## InZr$_3$N$_5$ [C2/m]
DFT (r2SCAN) results
theoretical smallest valence-to-conduction band separation at the same k-point: 1.22 eV